Crystal; Symmetry; System; expt.; Theory; Remark; Result
NbW3S7Se; P3m1; P = 1 GPa; -; rev-vdW-DF2; -; "lattice parameter a 3.210 Å; c lattice constant 24.47 Å; ρ_calc 7.209 g cm⁻³; mean nearest-neighbour (NN) spacing 2.438 Å; d_min(Nb–first shell) 2.436 Å; largest Nb–ligand distance in the first coordination shell 2.576 Å"
CdZnS2; P-4m2; -1.6% (110) biaxial strain; -; DFT-PBEsol; -; "lattice parameter a 3.943 Å; c lattice constant 11.14 Å; ρ_calc 4.640 g cm⁻³; mean nearest-neighbour (NN) spacing 2.395 Å; d_min(Cd–first shell) 2.497 Å; largest Cd–ligand distance in the first coordination shell 2.501 Å"
Ta4VWMn2; P4/mmm; -; -; DFT-r2SCAN; -; "lattice parameter a 3.111 Å; c lattice constant 12.62 Å; ρ_calc 14.52 g cm⁻³; mean nearest-neighbour (NN) spacing 2.688 Å; d_min(Mn–first shell) 2.668 Å; largest Mn–ligand distance in the first coordination shell 2.671 Å"
Hf2TiSe4Te2; C2/m; -; -; r2SCAN+D3(BJ); -; "lattice parameter a 14.67 Å; unit-cell edge length b 3.747 Å; c lattice constant 8.988 Å; ρ_calc 6.878 g cm⁻³; mean nearest-neighbour (NN) spacing 2.656 Å; angle between the a and c axes of the conventional cell 107.4 °"
C6HI2N3O6; C2; P = 1.5 GPa; -; HSE06+D3; -; "lattice parameter a 10.33 Å; unit-cell edge length b 8.020 Å; c lattice constant 6.278 Å; ρ_calc 3.027 g cm⁻³; mean nearest-neighbour (NN) spacing 1.344 Å; mean radius of the first coordination shell around the iodine site 2.066 Å"
SnMoS4; Cm; -; -; rVV10; -; "lattice parameter a 5.953 Å; unit-cell edge length b 3.437 Å; c lattice constant 12.35 Å; ρ_calc 4.567 g cm⁻³; mean nearest-neighbour (NN) spacing 2.536 Å; angle between the a and c axes of the conventional cell 99.42 °"
RuIr; P-3m1; -1% (0001) biaxial strain; -; DFT-r2SCAN; -; "lattice parameter a 2.696 Å; c lattice constant 8.738 Å; ρ_calc 17.70 g cm⁻³; mean nearest-neighbour (NN) spacing 2.642 Å; d_min(Ir–first shell) 2.678 Å; largest Ir–ligand distance in the first coordination shell 2.769 Å"
LaZrSbO6; P312; -; -; DFT-PBEsol; -; "lattice parameter a 5.410 Å; c lattice constant 5.103 Å; ρ_calc 5.749 g cm⁻³; mean nearest-neighbour (NN) spacing 2.063 Å"
TaNb2Mo3; P2/m; -; -; DFT-r2SCAN; -; "lattice parameter a 2.822 Å; unit-cell edge length b 4.487 Å; c lattice constant 7.910 Å; ρ_calc 10.86 g cm⁻³; mean nearest-neighbour (NN) spacing 2.760 Å; angle between the a and c axes of the conventional cell 90.64 °"
MnFeNi2; Pmmm; +1.5% uniaxial strain parallel to [001]; -; DFT-PBEsol; not the ground state; "lattice parameter a 2.453 Å; unit-cell edge length b 3.530 Å; c lattice constant 4.986 Å; ρ_calc 8.777 g cm⁻³; mean nearest-neighbour (NN) spacing 2.453 Å; d_min(Ni–first shell) 2.453 Å"
BaAl2TiO6; R32; -; -; DFT-HSE06; -; "lattice parameter a 5.274 Å; c lattice constant 13.39 Å; ρ_calc 5.177 g cm⁻³; mean nearest-neighbour (NN) spacing 1.904 Å"
stannite Cu2ZnGeS4; -; +1% uniaxial strain parallel to [001]; unstrained Cu2ZnGeS4 (stannite, I-42m): a = 5.342, c = 10.513 Å (300 K), density = 4.354 g/cm³ (300 K, X-ray); DFT-HSE06; -; "lattice parameter a 5.275 Å; c lattice constant 10.82 Å; ρ_calc 4.341 g cm⁻³; mean nearest-neighbour (NN) spacing 2.271 Å; d_min(Cu–first shell) 2.309 Å; largest Cu–ligand distance in the first coordination shell 2.309 Å"